First-principles data

We ran ωB97X-D3(BJ) on gaseous Mo(OH)⁻ (quintet, anion of: hydroxomolybdenum) and found that its Mo–O interatomic distance is 1.972 angstrom. We ran ωB97X-D3(BJ) on the gas-phase reaction MoOF4 + HOSiH2OSiH2OH → MoO(OSiH2OSiH2OH)F3 + HF (second reactant: a molecular model of a pair of neighbouring silanols; surface modeled: silica) (remark: the new group bends back onto the metal, which a surface may not allow) and found that its r(Mo–O) for the bond formed in the first product is 1.85 angstrom, its MBO of the newly formed Mo–O bond in product 1 is 0.96, its r(H–O) for the bond formed in the first product is 0.97 angstrom, its MBO of the newly formed H–O bond in product 1 is 0.92 and its Hirshfeld charge of Mo in the first product is 1.05 e. When the MoO3 model cluster MoO2(OH)-OMoO2OH at the second transition state of its molybdenum–oxygen bond scission by HBr in aqueous medium (3 further explicit waters, etchant at 1 mol/L, its parts already together, a path on which the metal first binds the new group; at this point: Mo-O breaks) is calculated with B3LYP-D4/C-PCM (remark: the vibrations don't confirm a saddle), the Mo–O(leaving group) distance is 2.755 angstrom and the absolute value of the imaginary frequency is 19 cm⁻¹. When gaseous MoO2(Me-amd)⁻ (singlet, anion of: (N,N'-dimethylacetamidinato)dioxomolybdenum) is calculated with ωB97X-D3(BJ), the molybdenum–oxygen distance (centre to ligand) is 1.736 angstrom, the molybdenum–nitrogen distance (centre to ligand) is 2.117 angstrom, the N-Mo-N bond angle is 63 degrees, the smallest ∠(N–Mo–O) is 107 degrees, the widest angle at molybdenum between Mo–N and Mo–O bonds is 121 degrees and the O-Mo-O bond angle is 123 degrees. When gaseous Mo(OH)⁺ (quintet, cation of: hydroxomolybdenum) is calculated with ωB97X-D3(BJ), the Mo–O interatomic distance is 1.847 angstrom. We ran ωB97X-D3(BJ) on the transition state of the gas-phase silylation MoO2(acac)2 + Si2H6 → MoO2(SiH3)(acac) + SiH3OC(CH3)(CHC(CH3)(O)) (singlet path; acac: acetylacetonate) and found that its breaking Mo–O bond length is 2.18 angstrom, its Mayer bond order for the Mo-O bond being cleaved is 0.37, its breaking Si-Si bond distance is 2.37 angstrom, its Mayer bond-order index for the dissociating Si-Si bond is 0.88, its length of the forming Mo–Si bond is 3.20 angstrom and its Mayer bond order of the forming Mo-Si bond is 0.24. When gaseous MoO2Cl(NMe2)⁻ (doublet, anion of: chloro(dimethylamido)dioxomolybdenum) is calculated with ωB97X-D3(BJ), the molybdenum–oxygen distance (centre to ligand) is 1.715 angstrom, the Mo–Cl interatomic distance is 2.384 angstrom, the Mo–N interatomic distance is 1.989 angstrom, the Cl-Mo-N bond angle is 96 degrees, the Cl-Mo-O bond angle is 113 degrees and the smallest ∠(N–Mo–O) is 108 degrees. We ran ωB97X-D3(BJ) on gaseous MoOCl3 (name: trichlorooxomolybdenum) and found that its Mo–O interatomic distance is 1.638 angstrom, its molybdenum–chlorine distance (centre to ligand) is 2.243 angstrom, its smallest Cl–Mo–Cl valence angle is 102 degrees, its largest ∠Cl–Mo–Cl is 115 degrees, its smallest ∠(Cl–Mo–O) is 104 degrees and its widest angle at molybdenum between Mo–Cl and Mo–O bonds is 116 degrees. When gaseous Mo(acac)⁺ (quintet, cation of: (acetylacetonato)molybdenum) is calculated with ωB97X-D3(BJ), the molybdenum–oxygen distance (centre to ligand) is 1.962 angstrom and the O-Mo-O bond angle is 93 degrees. When the 1st TS for Mo-O cleavage with H2PO4⁻(aq) as the etching species and the MoO2(OH)-OMoO2OH cluster standing in for MoO3 (3 further explicit waters, etchant at 1 mol/L, a path on which the metal first binds the new group; at this point: Mo-O forms and H transfer) is calculated with B3LYP-D4/C-PCM, the Mo–O(leaving group) distance is 1.879 angstrom, the absolute value of the imaginary frequency is 424 cm⁻¹, the length of the forming Mo–O bond is 2.606 angstrom and the forming bond–leaving group bond angle is 76 degrees. When the gas-phase reaction MoO2Br2 + Si(OH)(OSiH3)3 → MoO2(OH)Br + SiBr(OSiH3)3 (second reactant: a molecular model of a lone silanol; surface modeled: silica) is calculated with ωB97X-D3(BJ), the r(Mo–O) for the bond formed in the first product is 1.86 angstrom, the MBO of the newly formed Mo–O bond in product 1 is 0.97, the Hirshfeld charge of Mo in the first product is 0.93 e, the r_Si–Br (new bond in product 2) is 2.22 angstrom, the Mayer bond order of the second product's new silicon–bromine bond is 1.08 and the Hirshfeld net atomic charge on the silicon atom at the site of reaction in the second product is 0.55 e. When gaseous MoO(NH2)2 (name: diamidooxomolybdenum) is calculated with ωB97X-D3(BJ) (remark: a ground state's spin is unsure), the Mo–O interatomic distance is 1.651 angstrom, the molybdenum–nitrogen distance (centre to ligand) is 1.927 angstrom, the N-Mo-N bond angle is 126 degrees and the N-Mo-O bond angle is 117 degrees. When the transition state of the gas-phase oxygen transfer MoO2I2 + CO → MoOI2 + CO2 (along the singlet reaction coordinate) is calculated with ωB97X-D3(BJ), the breaking Mo–O bond length is 1.80 angstrom, the Mayer bond order for the Mo-O bond being cleaved is 1.28, the length of the forming C–O bond is 1.68 angstrom and the Mayer bond order of the forming C-O bond is 0.44. We ran ωB97X-D3(BJ) on gaseous MoO2ClBr (name: bromochlorodioxomolybdenum) and found that its molybdenum–oxygen distance (centre to ligand) is 1.656 angstrom, its Mo–Cl interatomic distance is 2.242 angstrom, its Mo–Br interatomic distance is 2.385 angstrom, its Br-Mo-Cl bond angle is 111 degrees, its Br-Mo-O bond angle is 109 degrees and its Cl-Mo-O bond angle is 110 degrees. We ran ωB97X-D3(BJ) on the gas-phase reaction MoOF4 + Si(OH)(CH3)(OSiH3)2 → MoO(OSi(CH3)(OSiH3)2)F3 + HF (second reactant: a molecular model of a silanol beside a methyl; surface modeled: a low-k organosilicate) (remark: the new group bends back onto the metal, which a surface may not allow) and found that its r(Mo–O) for the bond formed in the first product is 1.86 angstrom, its MBO of the newly formed Mo–O bond in product 1 is 1.01 and its Hirshfeld charge of Mo in the first product is 1.05 e. When the first TS on the Mo–O cleavage pathway for F⁻ attack on the MoO3 model cluster MoO2(OH)-OMoO2OH in aqueous solution (3 further explicit waters, etchant at 1 mol/L, a path on which the metal first binds the new group; at this point: Mo-F forms and H transfer) is calculated with B3LYP-D4/C-PCM, the Mo–O(leaving group) distance is 1.887 angstrom, the absolute value of the imaginary frequency is 304 cm⁻¹, the length of the forming Mo–F bond is 2.510 angstrom and the forming bond–leaving group bond angle is 75 degrees. When the gas-phase reaction MoOCl4 + SiH3OH → MoO(OSiH3)Cl3 + HCl (second reactant: a molecular model of a lone silanol, in its smallest model; surface modeled: silica) is calculated with ωB97X-D3(BJ), the r(Mo–O) for the bond formed in the first product is 1.83 angstrom, the MBO of the newly formed Mo–O bond in product 1 is 1.05, the Hirshfeld charge of Mo in the first product is 0.88 e, the r_H–Cl (new bond in product 2) is 1.28 angstrom and the Mayer bond order of the second product's new hydrogen–chlorine bond is 0.99. When the gas-phase reaction MoO2Cl2 + C6H5OH → MoO2(OC6H5)Cl + HCl (second reactant: a molecular model of a phenolic hydroxyl; surface modeled: an oxidised carbon mask, or a resist) is calculated with ωB97X-D3(BJ), the r(Mo–O) for the bond formed in the first product is 1.86 angstrom, the MBO of the newly formed Mo–O bond in product 1 is 0.89, the Hirshfeld charge of Mo in the first product is 0.94 e, the r_H–Cl (new bond in product 2) is 1.28 angstrom and the Mayer bond order of the second product's new hydrogen–chlorine bond is 0.99. We ran PBE0-D3(BJ) on gaseous MoOCl4 and found that its central-atom-to-ligand Mo-O distance is 1.633 angstrom, its central-atom-to-ligand Mo-Cl distance is 2.278 angstrom, its IAO charge on the central Mo is 1.46 e and its net atomic charge of the central molybdenum atom by Bader partitioning is 2.42 e. We ran ωB97X-D3(BJ) on gaseous MoO2(NH2)⁺ (singlet, cation of: amidodioxomolybdenum) and found that its molybdenum–oxygen distance (centre to ligand) is 1.648 angstrom, its Mo–N interatomic distance is 1.880 angstrom, its N-Mo-O bond angle is 108 degrees and its O-Mo-O bond angle is 109 degrees. We ran ωB97X-V on the gas-phase reactant complex for MoOF4 + Si(O)(OSiH3)2 → MoO(OSiF(OSiH3)2)F3 (singlet; second reactant: a molecular model of a silanone, which is an Si=O; surface modeled: silica) and found that its length of the additional Mo-O bond between the two reactants is 2.22 angstrom, its Mo-O Mayer bond order (extra bond between the reactants) is 0.36 and its Hirshfeld partial charge summed over the first reactant's atoms is 0.24 e. When gaseous MoO2Cl2 is calculated with PBE0-D3(BJ), the central-atom-to-ligand Mo-O distance is 1.660 angstrom, the central-atom-to-ligand Mo-Cl distance is 2.246 angstrom, the IAO charge on the central Mo is 1.57 e and the net atomic charge of the central molybdenum atom by Bader partitioning is 2.49 e. We ran ωB97X-D3(BJ) on oxygen atom transfer between MoO2Cl2 and CO to give MoOCl2 and CO2 in the gas phase and found that its d(Mo-O) for the reacting bond of reactant 1 is 1.66 angstrom, its MBO of the reacting Mo–O bond in reactant 1 is 1.99 and its q_Hirshfeld(Mo) in the first reactant is 0.89 e. When the first transition state in the aqueous cleavage of the Mo-O bond of MoO2(OH)-OMoO2OH (a cluster model of MoO3) by HO2⁻ (keeping its O-O bond) (3 further explicit waters, etchant at 1 mol/L, a path on which the metal first binds the new group; at this point: Mo-O forms) is calculated with B3LYP-D4/C-PCM (remark: the vibrations don't confirm a saddle), the Mo–O(leaving group) distance is 1.874 angstrom, the absolute value of the imaginary frequency is 17 cm⁻¹, the length of the forming Mo–O bond is 3.240 angstrom and the forming bond–leaving group bond angle is 66 degrees. We ran ωB97X-D3(BJ) on the transition state of the gas-phase oxygen transfer MoOF4 + CO → MoF4 + CO2 (triplet path) and found that its breaking Mo–O bond length is 1.86 angstrom, its Mayer bond order for the Mo-O bond being cleaved is 1.04, its length of the forming C–O bond is 1.95 angstrom and its Mayer bond order of the forming C-O bond is 0.28. When the gas-phase oxygen transfer MoCp2 + N2O → MoOCp2 + N2 is calculated with ωB97X-D3(BJ), the r(Mo–O) for the bond formed in the first product is 1.69 angstrom, the MBO of the newly formed Mo–O bond in product 1 is 2.00 and the Hirshfeld charge of Mo in the first product is 0.53 e. We ran B3LYP-D4/C-PCM on the fourth transition state in the aqueous cleavage of the Mo-O bond of MoO2(OH)-OMoO2OH (a cluster model of MoO3) by two HF (3 further explicit waters, etchant at 1 mol/L, its parts already together, a path on which the metal first binds the new group; at this point: Mo-O breaks) and found that its Mo–O(leaving group) distance is 3.122 angstrom and its absolute value of the imaginary frequency is 85 cm⁻¹. We ran ωB97X-D3(BJ) on the gas-phase reaction MoCl5 + Si(OH)(OSiH3)3 → Mo(OSi(OSiH3)3)Cl4 + HCl (second reactant: a molecular model of a lone silanol; surface modeled: silica) and found that its r(Mo–O) for the bond formed in the first product is 1.76 angstrom, its MBO of the newly formed Mo–O bond in product 1 is 1.16, its Hirshfeld charge of Mo in the first product is 0.75 e, its r_H–Cl (new bond in product 2) is 1.28 angstrom and its Mayer bond order of the second product's new hydrogen–chlorine bond is 0.99. When gaseous Mo(O)Me⁺ (triplet, cation of: methyloxomolybdenum) is calculated with ωB97X-D3(BJ), the Mo–O interatomic distance is 1.614 angstrom, the Mo–C interatomic distance is 2.065 angstrom and the C-Mo-O bond angle is 111 degrees. We ran ωB97X-D3(BJ) on the gas-phase reaction MoCl5 + Si(OH)(NH2)3 → Mo(OSi(NH2)3)Cl4 + HCl (second reactant: a molecular model of a silanol on nitride; surface modeled: silicon nitride) and found that its r(Mo–O) for the bond formed in the first product is 1.73 angstrom, its MBO of the newly formed Mo–O bond in product 1 is 1.29, its Hirshfeld charge of Mo in the first product is 0.73 e, its r_H–Cl (new bond in product 2) is 1.28 angstrom and its Mayer bond order of the second product's new hydrogen–chlorine bond is 0.99. We ran B3LYP-D4/C-PCM on the intermediate that forms when the Cl⁻ ion cleaves the Mo–O bond of an aqueous MoO2(OH)-OMoO2OH cluster representing MoO3 (3 further explicit waters, etchant at 1 mol/L, a path on which the metal first binds the new group; at this point: with the bond whole and a new group other than water on the metal) and found that its Mo–O(leaving group) distance is 1.893 angstrom, its interatomic distance between Mo and Cl in the new bond is 2.499 angstrom and its entering group–reaction centre–leaving group bond angle is 161 degrees. We ran ωB97X-D3(BJ) on gaseous Mo(OH)3 (name: trihydroxomolybdenum) and found that its molybdenum–oxygen distance (centre to ligand) is 1.899 angstrom and its O-Mo-O bond angle is 120 degrees.